{"compound": "Ba2Cu2SeSF2", "space_group": "P4mm, no. 99", "method": "DFT-r2SCAN", "electron density of states mass [m_e]": 0.57, "effective density of conduction states at 300 K [per cm³]": 1.1e+19, "distance to the next conduction band [eV]": 0.33, "hole mass [m_e]": 1.1, "hole density of states mass [m_e]": 4.0, "effective density of valence states at 300 K [per cm³]": 2e+20}
{"compound": "Y4O4Te3", "space_group": "Amm2, no. 38", "method": "DFT-r2SCAN", "electron density of states mass [m_e]": 1.3, "effective density of conduction states at 300 K [per cm³]": 3.8e+19, "distance to the next conduction band [eV]": 1.10, "hole mass [m_e]": 0.44, "hole density of states mass [m_e]": 0.61, "effective density of valence states at 300 K [per cm³]": 1.2e+19}
{"compound": "TlSn2MoF8", "space_group": "P-1", "method": "r2SCAN+U", "electron density of states mass [m_e]": 0.51, "effective density of conduction states at 300 K [per cm³]": 9.2e+18, "distance to the next conduction band of its spin [eV]": 0.70, "distance to the conduction bottom of the other spin [eV]": 0.11, "hole mass [m_e]": 1.8, "hole density of states mass [m_e]": 1.2}
{"compound": "LiAm(CN2)2", "space_group": "P21/m", "method": "DFT-r2SCAN", "electron density of states mass [m_e]": 6.9, "effective density of conduction states at 300 K [per cm³]": 4.5e+20, "distance to the next conduction band of its spin [eV]": 0.00, "distance to the conduction bottom of the other spin [eV]": 2.55, "hole mass [m_e]": 2.4, "hole density of states mass [m_e]": 1.6}
{"compound": "RbNa2UCl6", "space_group": "R3", "method": "r2SCAN+U", "electron density of states mass [m_e]": 3.3, "effective density of conduction states at 300 K [per cm³]": 1.5e+20, "distance to the next conduction band of its spin [eV]": 0.01, "distance to the conduction bottom of the other spin [eV]": 0.25, "hole density of states mass [m_e]": 36, "effective density of valence states at 300 K [per cm³]": 5.5e+21}
{"compound": "Li2O2", "space_group": "R3m, no. 160", "method": "DFT-r2SCAN", "electron density of states mass [m_e]": 1.3, "effective density of conduction states at 300 K [per cm³]": 3.7e+19, "distance to the next conduction band [eV]": 4.78, "hole mass [m_e]": 2.5, "hole density of states mass [m_e]": 9.3, "effective density of valence states at 300 K [per cm³]": 7.1e+20}
{"compound": "La2(SeO4)3", "space_group": "R-3c, no. 167", "method": "DFT-r2SCAN", "electron density of states mass [m_e]": 3.6, "effective density of conduction states at 300 K [per cm³]": 1.7e+20, "distance to the next conduction band [eV]": 0.01, "hole mass [m_e]": 10, "hole density of states mass [m_e]": 15, "effective density of valence states at 300 K [per cm³]": 1.5e+21}
{"compound": "BaSr2RhO5", "space_group": "Immm, no. 71", "method": "DFT-r2SCAN", "electron density of states mass [m_e]": 5.6, "effective density of conduction states at 300 K [per cm³]": 3.3e+20, "distance to the next conduction band of its spin [eV]": 0.07, "hole mass [m_e]": 4.9, "hole density of states mass [m_e]": 9.0, "effective density of valence states at 300 K [per cm³]": 6.8e+20}
{"compound": "RbYMnTe3", "space_group": "Cmcm, no. 63", "method": "r2SCAN+rVV10", "electron density of states mass [m_e]": 4.7, "effective density of conduction states at 300 K [per cm³]": 2.6e+20, "distance to the next conduction band of its spin [eV]": 0.00, "hole mass [m_e]": 1.0, "hole density of states mass [m_e]": 1.3, "effective density of valence states at 300 K [per cm³]": 3.9e+19}
{"compound": "Rb2U3ZrO12", "space_group": "R-3m, no. 166", "method": "DFT-r2SCAN", "electron density of states mass [m_e]": 13, "effective density of conduction states at 300 K [per cm³]": 1.2e+21, "distance to the next conduction band [eV]": 0.02, "hole mass [m_e]": 2.6, "hole density of states mass [m_e]": 7.2, "effective density of valence states at 300 K [per cm³]": 4.9e+20}
{"compound": "RaSn3Br8", "space_group": "R-3m", "method": "r2SCAN+rVV10", "electron density of states mass [m_e]": 0.93, "effective density of conduction states at 300 K [per cm³]": 2.2e+19, "distance to the next conduction band [eV]": 0.57, "hole mass [m_e]": 1.6, "hole density of states mass [m_e]": 3.9, "effective density of valence states at 300 K [per cm³]": 1.9e+20}
{"compound": "Na3Mg2FeO6", "space_group": "C2/m, no. 12", "method": "r2SCAN+U", "electron density of states mass [m_e]": 3.2, "effective density of conduction states at 300 K [per cm³]": 1.5e+20, "distance to the next conduction band of its spin [eV]": 0.16, "distance to the conduction bottom of the other spin [eV]": 0.77, "hole mass [m_e]": 3.1, "hole density of states mass [m_e]": 3.9}
{"compound": "SrHgPaCl6", "space_group": "P-31c, no. 163", "method": "r2SCAN+rVV10", "electron density of states mass [m_e]": 16, "effective density of conduction states at 300 K [per cm³]": 1.6e+21, "distance to the next conduction band of its spin [eV]": 0.00, "distance to the conduction bottom of the other spin [eV]": 0.40, "hole density of states mass [m_e]": 12, "effective density of valence states at 300 K [per cm³]": 1.1e+21}
{"compound": "MnAl2I2Br6", "space_group": "C2/m, no. 12", "method": "r2SCAN+U+rVV10", "electron density of states mass [m_e]": 9.4, "effective density of conduction states at 300 K [per cm³]": 7.2e+20, "distance to the next conduction band of its spin [eV]": 0.07, "hole mass [m_e]": 6.6, "hole density of states mass [m_e]": 9.1, "effective density of valence states at 300 K [per cm³]": 6.9e+20}
{"compound": "Y3AgSnS7", "space_group": "P63", "method": "DFT-r2SCAN", "electron density of states mass [m_e]": 1.4, "effective density of conduction states at 300 K [per cm³]": 4.2e+19, "distance to the next conduction band [eV]": 0.31, "hole mass [m_e]": 2.3, "hole density of states mass [m_e]": 4.3, "effective density of valence states at 300 K [per cm³]": 2.2e+20}
{"compound": "Na2PdIBr6", "space_group": "P1, no. 1", "method": "r2SCAN+rVV10", "electron density of states mass [m_e]": 4.6, "effective density of conduction states at 300 K [per cm³]": 2.4e+20, "distance to the next conduction band of its spin [eV]": 0.17, "hole mass [m_e]": 2.2, "hole density of states mass [m_e]": 2.1, "effective density of valence states at 300 K [per cm³]": 7.4e+19}
{"compound": "K2NbBr4Cl2", "space_group": "C2/m", "method": "r2SCAN+rVV10", "electron density of states mass [m_e]": 3.0, "effective density of conduction states at 300 K [per cm³]": 1.3e+20, "distance to the next conduction band of its spin [eV]": 0.04, "hole mass [m_e]": 21, "hole density of states mass [m_e]": 13, "effective density of valence states at 300 K [per cm³]": 1.2e+21}
{"compound": "AcWO4F", "space_group": "C2/m, no. 12", "method": "DFT-r2SCAN", "electron density of states mass [m_e]": 1.5, "effective density of conduction states at 300 K [per cm³]": 4.6e+19, "distance to the next conduction band [eV]": 0.27, "hole mass [m_e]": 20, "hole density of states mass [m_e]": 13, "effective density of valence states at 300 K [per cm³]": 1.1e+21}
{"compound": "KNaMgCl4", "space_group": "P21/m, no. 11", "method": "r2SCAN+rVV10", "electron density of states mass [m_e]": 0.43, "effective density of conduction states at 300 K [per cm³]": 7.1e+18, "distance to the next conduction band [eV]": 1.60, "hole mass [m_e]": 2.4, "hole density of states mass [m_e]": 6.8, "effective density of valence states at 300 K [per cm³]": 4.4e+20}
{"compound": "Ni2SbO3", "space_group": "P-1", "method": "r2SCAN+U", "electron density of states mass [m_e]": 1.0, "effective density of conduction states at 300 K [per cm³]": 2.7e+19, "distance to the next conduction band of its spin [eV]": 0.56, "hole mass [m_e]": 3.3, "hole density of states mass [m_e]": 5.5, "effective density of valence states at 300 K [per cm³]": 3.2e+20}
{"compound": "KLiTcBr6", "space_group": "P-31c, no. 163", "method": "r2SCAN+rVV10", "electron density of states mass [m_e]": 10, "effective density of conduction states at 300 K [per cm³]": 8e+20, "distance to the next conduction band of its spin [eV]": 0.00, "hole mass [m_e]": 18, "hole density of states mass [m_e]": 9.7, "effective density of valence states at 300 K [per cm³]": 7.6e+20}
{"compound": "MoN2", "space_group": "P63/mmc, no. 194", "method": "DFT-r2SCAN", "electron density of states mass [m_e]": 4.7, "effective density of conduction states at 300 K [per cm³]": 2.5e+20, "distance to the next conduction band [eV]": 0.00, "hole mass [m_e]": 0.51, "hole density of states mass [m_e]": 1.3, "effective density of valence states at 300 K [per cm³]": 3.5e+19}
{"compound": "SrFe2OS2", "space_group": "Pmmn, no. 59", "method": "DFT-r2SCAN", "electron density of states mass [m_e]": 7.4, "effective density of conduction states at 300 K [per cm³]": 5.1e+20, "distance to the next conduction band of its spin [eV]": 0.00, "hole mass [m_e]": 7.0, "hole density of states mass [m_e]": 11, "effective density of valence states at 300 K [per cm³]": 8.7e+20}
{"compound": "Rb2CeAg2Se4", "space_group": "C2/m, no. 12", "method": "r2SCAN+rVV10", "electron density of states mass [m_e]": 27, "effective density of conduction states at 300 K [per cm³]": 3.5e+21, "distance to the next conduction band [eV]": 0.01, "hole mass [m_e]": 1.3, "hole density of states mass [m_e]": 3.2, "effective density of valence states at 300 K [per cm³]": 1.4e+20}